Calculated properties

compound; symmetry; system; theory; theoretical band gap [eV]
(100)-oriented tetragonal CdS₂SeZn₂ surface; No. 119; 5.9 Å thick film; HSE06@PBE; 2.81
aluminum phosphide (AlP); -; nanosheet; HSE06@PBE; 3.21